1. the reaction Ni(iPr-amd)2(g) → Ni(s) + 2 CH3CH(CH3)NCHCH3(g) + 2 CH3CN(g) + C2H4(g) + H2(g), iPr-amd: N,N'-diisopropylacetamidinate: optB88-vdW//rev-vdW-DF2 (remark: this method missed its lab check, putting depositions too far uphill) electronic contribution to the reaction energy 3.19 eV, reaction Gibbs energy at 200 °C with all gaseous species at partial pressures of 1 bar -1.43 eV, reaction Gibbs energy at 300 °C with all gaseous species at partial pressures of 1 bar -2.26 eV, reaction Gibbs energy at 400 °C with all gaseous species at partial pressures of 1 bar -3.09 eV
2. diamond cubic silicon (space group Fd-3m), Pt_Si-N_Si associate, charge 0, spin 1/2, about C1 symmetry, nucleus: N with 3 Si at 1.88 Å and 1 Pt at 2.48 Å, part of the defect, 2.48 Å from the atom with the most spin: r2SCAN on HSE06 geometries (remark: this charge is never the stable one) ¹⁴N nuclear quadrupole coupling constant -2.11 MHz, atomic spin population (Voronoi partitioning) 0.018 electrons
3. hexagonal La2O3 (space group P-3m1), interstitial Ti: r2SCAN with HSE06 band edges (remark: a lower state may be missing; less sure for a partly filled d or f shell; r2SCAN misplaces the host's 4f levels; the host's gap may be too narrow) double donor level (+1/+2) above Ev 3.79 eV, double donor level (+1/+2) below Ec 1.49 eV
4. TiN(111) + 1 ML O (next-layer N sites) + 1/3 ML H (on O), reaction O-H* + MoO2Br2 → O-MoO2Br* + HBr, 0.93 nm² cell: r2SCAN+rVV10 (remark: this method missed its lab check on barriers; the path was followed in a higher electronic state) ΔETS (vs. separated reactants) -0.22 eV